## clean Si(111)-(2×2) adatom reconstruction, reaction SnH4(g) → SnH3* + H* (dissociative adsorption; SnH3 goes to the Si adatom and H to the Si rest atom) at an adatom and the nearest rest atom (bare Si and bare Si), 1.54 nm² cell
transition-state theory on r2SCAN+rVV10 results
remark: this method missed its lab check on barriers; a barrierless path may exist; a lower path may exist
log10(rate/s⁻¹) per free site from the gas at 1 Torr, 400 °C: 3.3
log10(rate/s⁻¹) per free site from the gas at 1 Torr, 600 °C: 3.1
log10(rate/s⁻¹) per free site from the gas at 1 Torr, 800 °C: 3.1
log10(rate/s⁻¹) per free site from the gas at 1 Torr, 1000 °C: 3.1
log10(k/s⁻¹) from the adsorbed state at 400 °C: 10.7
log10(k/s⁻¹) from the adsorbed state at 600 °C: 10.8